First-principles data

crystal; system; functional; remark; shortest Si–N bond [Å]; d_max(Si–N) [Å]; length of the Si-I bond to the adsorbed species [Å]
amorphous Si3N4 with 4.3 NH2 and 4.3 NH per nm²; "surface Si atom (bonded to 3 N, and to I of the adsorbate; 1.5 Å below the adsorbate-free surface's top heavy atom) beside reacted HfI4 (split into HfI3 (on N) and I (on Si)), coverage 0.86 per nm²"; r²SCAN+rVV10; "one small patch, and a learned potential made the glass; the surface is metastable, as it has a lower form; other products may be lower"; 1.71; 1.88; 2.46